Computed values

| Crystal | Case | Theory | Remark | Result |
|---|---|---|---|---|
| C DB backed by three Si atoms near the interface of SiO2 with the polar faces of 4H-SiC, interface model 2 | 0.8 Å into the 4H-SiC from interface 2, the C face, (000-1), of 4H-SiC against SiO2, total charge 0, reaction: C• + H2 → C-H + H | LC-ωPBE | one path at one site in one model; the same calculation in HSE06 missed its lab check | reverse energy barrier 0.31 eV |
| hydroxylated α-Al2O3(0001) with 5.1 μ1-OH and 5.1 μ-OH per nm² | etch step *Al + *OH + HCl(g) + H2O(g) → *Al-Cl + H2O(g) + H2O(g) (HCl turning OH into H2O, with H2O as the proton's relay), A_cell = 1.37 nm² | HSE06-D3(BJ)//r2SCAN+rVV10 | not checked against measurements; a higher saddle may lie on the way; the saddle covers only a later part of the step; the saddle covers only part of the step | reverse barrier from the adsorbed products 0.26 eV |
| bare p(2×2)-reconstructed Si(100) with tilted dimers | reaction ZrCl4 → ZrCl3* + Cl* (dissociative adsorption), A_cell = 1.18 nm² | HSE06-D3(BJ)//r2SCAN+rVV10 | r2SCAN+rVV10 missed its lab check on barriers; a higher saddle may lie on the way; the saddle covers only a later part of the step; the saddle covers only part of the step | activation energy of the backward reaction 0.06 eV |
| near-interfacial Ge DB with three back bonds to Si in a stack of SiO2 on strain-relaxed (001) Si0.75Ge0.25 | 0.5 Å into the Si0.75Ge0.25 from interface 2, total charge 0, reaction: Ge-H → bare Ge + H in a nearby bond | RPBE | one path at one site in one model; the climb out of an intermediate well exceeds this barrier; more than one step, with one saddle converged; the products have a lower arrangement; the same calculation in HSE06 missed its lab check | reverse energy barrier 0.20 eV |
| non-crystalline Si3N4 with areal densities of 4.3 fluorine atoms/nm² and 4.3 NH groups/nm² | etch step (*N)2(*NH)SiF + HCl(g) → (*N)(*NH)SiClF + *NH (HCl breaking the Si-N back bond (to *N)), 1.16 nm² slab cell, reaction at the Si with starting bonds of 1.59 Å to F and 1.69, 1.80 and 1.84 Å to N, of which the 1.80 Å one is cleaved | rev-vdW-DF2//r2SCAN+rVV10 | r2SCAN+rVV10 missed its lab check on barriers; a ligand bridges two atoms, which the equation doesn't show; its edge-sharing tetrahedra may be unusually reactive; one patch of a glass that a learned potential made; one site of one small amorphous model; the surface is metastable, as it has a lower form | reverse activation barrier 0.38 eV |
| fluorinated wurtzite ZnO(0001), with 5.6 bridging F per nm² | etch step *ZnF2 + *O + HF(g) + H2O(g) → *ZnF2-F + *O-H + H2O(g), where F is shared with Zn and Zn (HF splitting its H-F bond over ZnF2 and O, with H2O as the proton's relay), 1.08 nm² slab cell | ωB97M-V//r2SCAN+rVV10 | not checked against measurements; a higher saddle may lie on the way; other bonds change too; the barrier may be largely the molecule's release from another site; the polar slab has an unscreened field; the product isn't quite the equation's | reverse barrier from the adsorbed products 1.21 eV |
| undercoordinated As with two Ga neighbours and one As neighbour near the Al2O3/GaAs(001) interface with an As-terminated GaAs | 1.2 Å into the GaAs from interface 1, the upper As-terminated (001) face of GaAs against Al2O3, total charge 0, reaction: As-H → bare As + H in a nearby bond | HISS | one path at one site in one model; the bonds that change differ from those named; an end point may not be fully relaxed; more than one step, with one saddle converged; the path dips below its end; the products have a lower arrangement; not checked against measurements | reverse energy barrier 0.72 eV |
| hydroxylated bixbyite Y2O3(111), with 3.1 bridging OH per nm² | etch step *Y + *OH + HF(g) + HF(g) → *Y-F + HF(g) + H2O(g) (HF turning OH into H2O, with a second HF as the proton's relay), 1.94 nm² slab cell | r2SCAN+rVV10 | not checked against measurements; a barrierless path may exist; a higher saddle may lie on the way; the product is barely a minimum; the saddle covers only a later part of the step; the saddle covers only part of the step; the saddle may be that of another motion | reverse barrier from the adsorbed products 0.03 eV |
| (111) surface of germanium with every outermost atom terminated by a single hydrogen atom | etch step (*Ge)3GeCl + Cl2(g) → (*Ge)2GeCl2 + *GeCl (Cl2 breaking the Ge-Ge back bond), A_cell = 1.25 nm² | r2SCAN+rVV10 | this method missed its lab check on barriers; a ligand bridges two atoms, which the equation doesn't show; a lower path may exist; other bonds change too | reverse activation barrier 1.01 eV |
| a Ge dangling bond (backed by two Si and one Ge) near the interface of SiO2 on relaxed Si0.5Ge0.5(001) | 1.4 Å into the Si0.5Ge0.5 from interface 1, total charge +1, reaction: Ge-H → bare Ge + H in a nearby bond | HISS | one path at one site in one model; the same calculation in HSE06 missed its lab check | reverse energy barrier 0.64 eV |
| Si0.5Ge0.5(100)-(2×1), with one F on each dimer atom | etch step (*Si)2GeF2 + F(g) → (*Si)GeF3 + *Si• (F• breaking the Ge-Si back bond, from the Ge side; once the site has reacted with 1 F2), at a site where one Ge atom starts bonded to F at 1.72, F at 1.77, Si at 2.39, Si at 2.40 Å, 1.22 nm² cell | rev-vdW-DF2//r2SCAN+rVV10 | r2SCAN+rVV10 missed its lab check on barriers; a barrierless path may exist; a lower path may exist; one random arrangement of the alloy; semilocal DFT tends to lower or remove radicals' barriers; the etchant has already bound at the start; the path was followed in a higher electronic state; the saddle covers only part of the step; the saddle may be that of another motion | reverse barrier from an intermediate 0.39 eV |
| α-cristobalite SiO2(101) with 4.9 single Si-OH groups per nm² | etch step (*O)SiF3 + HF(g) + HF(g) → *OH + HF(g) + SiF4(g) (HF breaking the last Si-O back bond, with a second HF as the proton's relay; once the site has reacted with 2 HF), 1.63 nm² slab cell | rev-vdW-DF2//r2SCAN+rVV10 | r2SCAN+rVV10 missed its lab check on barriers; a higher saddle may lie on the way; the saddle covers only a later part of the step; the saddle covers only part of the step | reverse barrier from the adsorbed products 1.09 eV |
| clean amorphous HfO2 surface | etch step *HfBr + HBr(g) → *HfBr-Br + H (on 1 O) (HBr splitting its H-Br bond; once the site has reacted with 1 HBr), 1.19 nm² slab cell | r2SCAN+rVV10 | not checked against measurements; a barrierless path may exist; a lower path may exist; one patch of a glass that a learned potential made; the product is barely a minimum | reverse activation barrier, E_a,rev 0.00 eV |
| (2×2)-O/Ru(0001) with 1/4 ML of O at hcp sites | reaction TiCl4 → TiCl3* + Cl* (dissociative adsorption), in-plane supercell area 1.01 nm² | rev-vdW-DF2//r2SCAN+rVV10 | r2SCAN+rVV10 missed its lab check on barriers; the product has a lower form; the saddle may be that of another motion | barrier for the reverse reaction 0.10 eV |
| a-La2O3/a-SiO2 interface with a nearby oxygen vacancy | 0.3 Å into the amorphous SiO2 from interface 1, total charge +2, reaction: H in the O vacancy + H on a nearby anion → the vacancy + H2 | DFT-HSE06 | one path at one site in one model; the end was held apart, and is no minimum; the H2 is bound to the site; a doubtful saddle; no saddle lies above both ends; not checked against measurements | reverse energy barrier 0.00 eV |
| amorphous Si2N2O surface with 1.7 NH2/nm², 3.4 OH/nm² and 3.4 NH/nm² | etch step (*NH)(*O)Si(OH)2 + H2O(g) + H2O(g) → (*NH)Si(OH)3 + *OH + H2O(g) (H2O breaking the Si-O back bond, with a second H2O as the proton's relay; once the site has reacted with 1 H2O), at the Si atom initially coordinated to three O at 1.62, 1.63 and 1.66 Å and one N at 1.71 Å, breaking the 1.66 Å bond, 1.18 nm² supercell | RPBE//r2SCAN+rVV10 | r2SCAN+rVV10 missed its lab check on barriers; a higher saddle may lie on the way; its edge-sharing tetrahedra may be unusually reactive; one patch of a glass that a learned potential made; one site of one small amorphous model; the saddle covers only a later part of the step; the saddle covers only part of the step; the surface is metastable, as it has a lower form | reverse barrier from the adsorbed products 1.26 eV |